- WTiO4 in P-421m: r2SCAN meta-GGA volume 10.9 Å³ per atom
- trigonal GeSi3C3Sn (11-20) in No. 156, 6.8 Å film: PBEsol+D3 (remark: doubtful: it includes the strain energy of another functional's geometry) surface energy 1.36 J/m²
- orthorhombic ZrGeTe4 (110) in No. 36, 11.5 Å film: DFT (PBEsol) electron affinity 4.28 eV
- Ba3NBi in P63/mmc: AM05 (remark: doubtful: it includes the strain energy of another functional's geometry) energy of formation -1.01 eV per atom
- tetragonal SnCd2F6 (100) in No. 139, 4.0 Å film: DFT (PBE) electron affinity 4.19 eV
- orthorhombic MgSnGeO5 in No. 38: r2SCAN meta-GGA calculated widest gap near the Fermi level 2.632 eV, calculated gap between filled and empty levels 2.632 eV
- tungsten(IV) sulfide, freestanding sheet: DFT (PBE) electron affinity 3.89 eV
- monoclinic In8P3As5 in No. 6, neutral As vacancy (V_As) (site 2 of 5), 32-atom cell, from the pure elements: optB86b-vdW (remark: doubtful: it includes the strain energy of another functional's geometry) defect formation energy 2.08 eV
- Mo2S3Se in P-6m2, neutral S vacancy (site 2 of 3), 36-atom cell, from the pure elements: MACE-MPA-0 (machine-learned potential) (remark: doubtful: it includes the strain energy of another functional's geometry) defect formation energy 2.39 eV
- orthorhombic In3NPAs in No. 44, neutral In vacancy (V_In) (next to 2 N and 2 P), 30-atom cell, from the pure elements: DFT (PBE) (remark: doubtful: it includes the strain energy of another functional's geometry) defect formation energy 2.91 eV
- orthorhombic V2NbTa2C5 (001) in No. 71, 23.0 Å film: DFT (PBEsol) density of states within about 0.2 eV of the Fermi level 0.525 states/eV per atom
- monoclinic ZrSnTe4 in No. 10, freestanding sheet, 1 layer: RPBE work function 4.90 eV